First-principles data

amorphous SiO2 with 4.1 Si-CH3 per nm², N atom (in a molecule with no bond to the surface; bonded to 2 C and Si; one of 2 alike) of intact adsorbed SiH2(NEt2)2, coverage 0.69 per nm² by r2SCAN ΔSCF on r2SCAN+rVV10 geometries (remark: not checked against measurements; one small patch, and a learned potential made the glass) => core-level N 1s binding-energy shift (relative to N bonded to 2 C and Si in gaseous SiH2(NEt2)2) -0.93 eV, initial-state part of the N 1s shift (relative to N bonded to 2 C and Si in gaseous SiH2(NEt2)2) -0.26 eV, final-state (screening) part of the N 1s shift (relative to N bonded to 2 C and Si in gaseous SiH2(NEt2)2) -0.67 eV
β-Si3N4 [P63/m], interstitial O next to interstitial O, charge -2, on the N site with 3 Si at 1.73 to 1.74 Å, atom: N with 1 N at 1.45 Å and 2 Si at 1.67 to 1.90 Å, part of the defect by r2SCAN ΔSCF (remark: such values missed their lab check) => N 1s core-level binding energy shift relative to the average over N sites in the perfect crystal -1.32 eV, N 1s BE shift due to initial-state effects, relative to the pristine bulk value averaged over N sites -1.27 eV, ΔEB(N 1s) due to final-state effects (vs. site-averaged N in the pristine host) -0.05 eV